Computed values

Formula & Case & Method & Remark & Result \\
\hline
unpassivated GaN(10$\bar{1}$0) surface & reaction SiMe3(NMe2) → SiMe3* + NMe2* (dissociative adsorption), slab model with a 0.99 nm² lateral cell & r2SCAN+rVV10 & - & q$_{B}$(reacting Ga, TS) 1.67 e; q$_{B}$(reacting Si, TS) 2.90 e \\
α-cristobalite SiO$_{2}$(101) with 4.9 Q3 silanols (single Si-OH) per nm² & reaction O-GaEt2* + H2O + H2O → O-GaEt(OH)* + C2H6 + H2O (co-reactant's ligand exchange; following O-H* + GaEt3 → O-GaEt2* + C2H6; the grafted Ga is bonded to one O and one OH of the surface), slab model with a 1.63 nm² lateral cell & r2SCAN+rVV10 & - & q$_{B}$(reacting Ga, TS) 1.62 e; q$_{B}$(reacting C, TS) -0.48 e \\
otherwise clean In0.25Ga0.75N(10-10) & reaction H* + H* → H2(g) (recombinative desorption) at two bonded surface atoms (Ga-H and N-H), 1.39 nm² cell & r2SCAN+rVV10 & one random arrangement of the alloy & q$_{B}$(reacting Ga, TS) 1.62 e; q$_{B}$(reacting N, TS) -1.55 e \\